{"formula": "FeRh3Al2", "sg": "P4/mmm, no. 123", "case": "biaxial ε_∥ = -0.8%, (001) plane", "xc": "PBEsol+DMFT", "maximum long-time d-shell magnetic moment in the paramagnetic phase [μB]": 2.918, "max. d-shell μ_inst [μB]": 3.053}
{"formula": "VAu", "sg": "P4/mmm, no. 123", "case": "uniaxial strain ε = -1.5% along [001]", "xc": "PBEsol+DMFT", "maximum long-time d-shell magnetic moment in the paramagnetic phase [μB]": 1.250, "max. d-shell μ_inst [μB]": 2.313, "quasiparticle mass enhancement 1/Z": 2.208}
{"formula": "Ca2CuO3", "sg": "Immm", "case": "at 10 GPa", "xc": "PBEsol+DMFT", "remark": "doubtful: the run may have ended in a false, metastable or unconverged electronic or spin state", "maximum long-time d-shell magnetic moment in the paramagnetic phase [μB]": 0.356, "max. d-shell μ_inst [μB]": 0.830, "quasiparticle mass enhancement 1/Z": 3.125}
{"formula": "TiCo6Ge5", "sg": "Cmmm, no. 65", "xc": "PBEsol+DMFT", "maximum long-time d-shell magnetic moment in the paramagnetic phase [μB]": 0.363, "max. d-shell μ_inst [μB]": 1.581, "quasiparticle mass enhancement 1/Z": 1.590}
{"formula": "NbSe2Cl2", "case": "sheet", "xc": "PBEsol+DMFT", "maximum long-time d-shell magnetic moment in the paramagnetic phase [μB]": 0.000, "max. d-shell μ_inst [μB]": 1.579}
{"formula": "Ca2Rh2Zn", "sg": "Immm, no. 71", "xc": "PBEsol+DMFT", "maximum long-time d-shell magnetic moment in the paramagnetic phase [μB]": 0.062, "max. d-shell μ_inst [μB]": 0.974, "quasiparticle mass enhancement 1/Z": 1.093}
{"formula": "Fe3PtPdNi7", "sg": "Pmmm, no. 47", "case": "+3.6% shear, axes [010] and [001]", "xc": "PBEsol+DMFT", "maximum long-time d-shell magnetic moment in the paramagnetic phase [μB]": 2.690, "max. d-shell μ_inst [μB]": 2.867}
{"formula": "ZrVSi", "sg": "P-62m, no. 189", "xc": "PBEsol+DMFT", "maximum long-time d-shell magnetic moment in the paramagnetic phase [μB]": 0.893, "max. d-shell μ_inst [μB]": 2.094, "quasiparticle mass enhancement 1/Z": 1.769}
{"formula": "TaCoPd6", "sg": "P-6m2, no. 187", "xc": "PBEsol+DMFT", "maximum long-time d-shell magnetic moment in the paramagnetic phase [μB]": 1.855, "max. d-shell μ_inst [μB]": 1.961}
{"formula": "FeZn12", "sg": "Im-3, no. 204", "xc": "PBEsol+DMFT", "maximum long-time d-shell magnetic moment in the paramagnetic phase [μB]": 0.940, "max. d-shell μ_inst [μB]": 1.876, "quasiparticle mass enhancement 1/Z": 1.512}
{"formula": "CoNi3", "sg": "P-6m2, no. 187", "case": "biaxial ε_∥ = +1%, (0001) plane", "xc": "PBEsol+DMFT", "maximum long-time d-shell magnetic moment in the paramagnetic phase [μB]": 1.039, "max. d-shell μ_inst [μB]": 1.697, "quasiparticle mass enhancement 1/Z": 2.406}
{"formula": "HfRhIn5", "sg": "P4/mmm", "case": "at 2 GPa", "xc": "PBEsol+DMFT", "maximum long-time d-shell magnetic moment in the paramagnetic phase [μB]": 0.032, "max. d-shell μ_inst [μB]": 1.109, "quasiparticle mass enhancement 1/Z": 1.018}
{"formula": "MnCo", "sg": "Pm-3m, no. 221", "case": "uniaxial strain ε = +4.5% along [001]", "xc": "PBEsol+DMFT", "maximum long-time d-shell magnetic moment in the paramagnetic phase [μB]": 3.131, "max. d-shell μ_inst [μB]": 3.390}
{"formula": "Fe5Pt2", "sg": "C2/m, no. 12", "xc": "PBEsol+DMFT", "maximum long-time d-shell magnetic moment in the paramagnetic phase [μB]": 2.416, "max. d-shell μ_inst [μB]": 2.687}
{"formula": "C16H28CuN2O2", "sg": "C2/c, no. 15", "case": "biaxial ε_∥ = -2.25%, (100) plane", "xc": "PBEsol+DMFT", "maximum long-time d-shell magnetic moment in the paramagnetic phase [μB]": 0.813, "max. d-shell μ_inst [μB]": 0.924}
{"formula": "Sc3Ti2N4", "sg": "R-3m, no. 166", "case": "using the Sc3Zr2N4 cell parameters", "xc": "PBEsol+DMFT", "maximum long-time d-shell magnetic moment in the paramagnetic phase [μB]": 0.121, "max. d-shell μ_inst [μB]": 1.405, "quasiparticle mass enhancement 1/Z": 1.112}
{"formula": "Mg2NiGa3", "sg": "R-3m, no. 166", "xc": "PBEsol+DMFT", "maximum long-time d-shell magnetic moment in the paramagnetic phase [μB]": 0.053, "max. d-shell μ_inst [μB]": 0.940, "quasiparticle mass enhancement 1/Z": 1.085}
{"formula": "Mn4Ru8SbAs3", "sg": "Pm-3m", "case": "-1.5% uniaxial strain along [001]", "xc": "PBEsol+DMFT", "maximum long-time d-shell magnetic moment in the paramagnetic phase [μB]": 3.569, "max. d-shell μ_inst [μB]": 3.722}
{"formula": "BaMgNi5P2", "sg": "P4/mmm", "case": "+1% uniaxial strain along [110]", "xc": "PBEsol+DMFT", "maximum long-time d-shell magnetic moment in the paramagnetic phase [μB]": 0.098, "max. d-shell μ_inst [μB]": 0.973, "quasiparticle mass enhancement 1/Z": 1.370}
{"formula": "molybdenum diphosphide (MoP2)", "sg": "C2/m, no. 12", "xc": "PBEsol+DMFT", "maximum long-time d-shell magnetic moment in the paramagnetic phase [μB]": 0.062, "max. d-shell μ_inst [μB]": 1.712, "quasiparticle mass enhancement 1/Z": 1.061}
{"formula": "CsCrTe2", "sg": "R3m, no. 160", "case": "P = 2 GPa", "xc": "PBEsol+DMFT", "maximum long-time d-shell magnetic moment in the paramagnetic phase [μB]": 3.338, "max. d-shell μ_inst [μB]": 3.541}
{"formula": "Ti6Al2C", "sg": "Fm-3m, no. 225", "xc": "PBEsol+DMFT", "maximum long-time d-shell magnetic moment in the paramagnetic phase [μB]": 0.261, "max. d-shell μ_inst [μB]": 1.636, "quasiparticle mass enhancement 1/Z": 1.218}
{"formula": "VTaMnGe", "sg": "F-43m, no. 216", "case": "using the VCrMnGe cell parameters", "xc": "PBEsol+DMFT", "maximum long-time d-shell magnetic moment in the paramagnetic phase [μB]": 0.606, "max. d-shell μ_inst [μB]": 2.080, "quasiparticle mass enhancement 1/Z": 1.337}
{"formula": "Fe7Ni9", "sg": "I4/mmm", "xc": "PBEsol+DMFT", "remark": "not the ground state", "maximum long-time d-shell magnetic moment in the paramagnetic phase [μB]": 2.375, "max. d-shell μ_inst [μB]": 2.652}
{"formula": "ScV2Al4", "sg": "I4/mmm, no. 139", "case": "P = 8 GPa", "xc": "PBEsol+DMFT", "maximum long-time d-shell magnetic moment in the paramagnetic phase [μB]": 0.262, "max. d-shell μ_inst [μB]": 1.927, "quasiparticle mass enhancement 1/Z": 1.248}
{"formula": "CoCrF6", "sg": "R-3, no. 148", "xc": "PBEsol+DMFT", "maximum long-time d-shell magnetic moment in the paramagnetic phase [μB]": 3.857, "max. d-shell μ_inst [μB]": 3.875}
{"formula": "V2Mn3Al", "sg": "Cmmm, no. 65", "xc": "PBEsol+DMFT", "maximum long-time d-shell magnetic moment in the paramagnetic phase [μB]": 1.087, "max. d-shell μ_inst [μB]": 2.282, "quasiparticle mass enhancement 1/Z": 2.182}
{"formula": "manganese silicon telluride (Mn3Si2Te6)", "sg": "P-31c, no. 163", "case": "P = 6 GPa", "xc": "PBEsol+DMFT", "remark": "not the ground state", "maximum long-time d-shell magnetic moment in the paramagnetic phase [μB]": 3.260, "max. d-shell μ_inst [μB]": 3.462}
{"formula": "Pt2NiAgCo8", "sg": "P2/m, no. 10", "xc": "PBEsol+DMFT", "maximum long-time d-shell magnetic moment in the paramagnetic phase [μB]": 1.178, "max. d-shell μ_inst [μB]": 1.735, "quasiparticle mass enhancement 1/Z": 2.799}
{"formula": "Fe6CN2", "sg": "P-31m, no. 162", "case": "P = 10 GPa", "xc": "PBEsol+DMFT", "maximum long-time d-shell magnetic moment in the paramagnetic phase [μB]": 0.823, "max. d-shell μ_inst [μB]": 1.961, "quasiparticle mass enhancement 1/Z": 2.189}
{"formula": "Fe2CoNi8", "sg": "C2/m", "xc": "PBEsol+DMFT", "maximum long-time d-shell magnetic moment in the paramagnetic phase [μB]": 2.346, "max. d-shell μ_inst [μB]": 2.642}
{"formula": "NbRu5NiAl5", "sg": "I-4m2", "xc": "PBEsol+DMFT", "maximum long-time d-shell magnetic moment in the paramagnetic phase [μB]": 0.079, "max. d-shell μ_inst [μB]": 1.653, "quasiparticle mass enhancement 1/Z": 1.147}